Simulation summary

PBEsol on rescaled r2SCAN geometries run on Os (P63/mmc), freestanding (0001) thin film (t = 1.08 nm), slab of 5 atomic layers, ordered O adlayer (7.7 atoms/nm²) on the top surface, 300 K, transport along [11-20] (remark: not checked against measurements) finished: width-normalized ballistic conductance at ΔEF = -0.2 eV = 14.6 G₀/nm, width-normalized ballistic conductance at ΔEF = -0.1 eV = 14.7 G₀/nm, width-normalized ballistic conductance at ΔEF = +0.1 eV = 15.7 G₀/nm, width-normalized ballistic conductance at ΔEF = +0.2 eV = 16.1 G₀/nm
HSE06 on r2SCAN geometries run on amorphous In-Ga-Zn oxide (In:Ga:Zn = 1:1:4), Zn atom (with a share of the trapped electrons; neighbours O at 1.94 and 2.06 Å; nearest metal Zn at 2.50 Å; 1.07 Å from the defect) at an O vacancy with one H 2.9 Å away (charge -1; as H on metal; the missing O was bonded to 4 Zn; the metals nearest to the vacant site are Zn at 1.1 Å, Zn at 1.6 Å, Zn at 2.2 Å, Zn at 3.2 Å and Zn at 3.3 Å) (remark: such values missed their lab check; a learned potential made the glass; metals trap two of the electrons, and in HSE06 such forms are almost never as stable as charge +1; includes a lasting rearrangement of the glass) finished: ⁶⁷Zn quadrupolar coupling constant C_Q = 40.7 MHz, electric-field-gradient (EFG) asymmetry η = 0.72
LC-ωPBE-D3(BJ)/SMD//B3LYP-D4 run on the aqueous cleavage of the Ge-Ge bond of GeH2(GeH3)-GeH3 (a cluster model of germanium) by OH⁻, 6 further explicit waters, etchant at 1 mol/L, direct path with no adduct (remark: this method missed its lab check; no saddle was found, so a constrained structure stands in for it) finished: Gibbs free energy of the first transition state (Ge-O bond formation and Ge-Ge bond cleavage) relative to the separated reactants at 25 °C = 109.0 kJ/mol
r2SCAN ΔSCF on r2SCAN+rVV10 geometries run on bare RuAl(110) surface, surface Ru atom (bonded to H, 6 Al and 4 Ru, and to C and Ru of the adsorbate; 0.2 Å above the adsorbate-free surface's top heavy atom) beside intact adsorbed (2,4-dimethylpentadienyl)(ethylcyclopentadienyl)ruthenium, 1.00 nm⁻² coverage (remark: its lab check passed, but had no case like this; partly dissociated, with a bond stretched by over 18%) finished: Ru 3d5/2 binding energy shift relative to the substrate peak = 0.47 eV, Ru 3d5/2 initial-state shift vs. the substrate line = 0.51 eV, final-state contribution to the Ru 3d5/2 core-level shift relative to the substrate peak = -0.04 eV
DFT-HSE06 run on GaN, F(N)-Zn(Ga) pair, lowest-energy configuration for each charge state (remark: a charge isn't stable at this strain; not checked against measurements) finished: thermodynamic transition level ε(+1/-1) relative to the valence band maximum at a hydrostatic volumetric strain of +1.5% = 3.165 eV, thermodynamic transition level ε(+1/-1) relative to the valence band maximum under +2% biaxial strain in the (001) plane = 3.140 eV
HISS run on ordered Hf0.5Zr0.5O2 (Pc), C(O)-H(i) pair, 2Hf+2Zr-coordinated O site (mean 2.19 Å), net spin polarization 1 μB in the -2 charge state and 0 μB in the -3 charge state, -2 state taken in its metastable configuration (remark: one charge is never the lowest (negative U); such values missed their lab check) finished: vertical PL energy, conduction band electron captured by the defect at q = -2 = 1.78 eV, vertical excitation energy from the defect level to the CBM, initial charge state -3 = 3.87 eV
HSE06 ΔSCF on r2SCAN+rVV10 geometries run on pristine (101) facet of anatase TiO2, C atom (bonded to 3 H and Ga; one of 3 alike) of intact adsorbed GaMe3, 0.86 nm⁻² coverage (remark: its lab check passed, but had no case like this) finished: C 1s binding energy (referenced to the vacuum level of the adsorbate-free surface, calibrated to one measured line) = 288.38 eV
TASK run on O vacancy near the SiO2/Si0.75Ge0.25(110) interface, with Si0.75Ge0.25 strained to Si, a-SiO2 side, 4.3 Å from interface 1, site with 2 Si nearest neighbors (remark: one site in one model; shallow levels aren't counted) finished: charge state with the lowest formation energy at every Fermi level in the Si0.75Ge0.25 gap = 0.00 e